Calculated properties

r²SCAN+rVV10 predicts that TlBH4 (space group P4/nmm) has an absolute Raman efficiency of the dominant line in the 1500–3000 cm⁻¹ window of 1283.3 10⁻⁹ per cm and steradian.
r²SCAN+rVV10 gives IrSrH7 (space group P212121) an absolute Raman efficiency of the dominant line in the 1500–3000 cm⁻¹ window of 1481.6 10⁻⁹ per cm and steradian.
r²SCAN+rVV10 gives Cd(BH4)2 (space group I41/acd) an absolute Raman efficiency of the dominant line in the 1500–3000 cm⁻¹ window of 285.3 10⁻⁹ per cm and steradian.
r²SCAN+rVV10 predicts that AlLiH4 (space group Cmmm) has an absolute Raman efficiency of the dominant line in the 1500–3000 cm⁻¹ window of 731.9 10⁻⁹ per cm and steradian.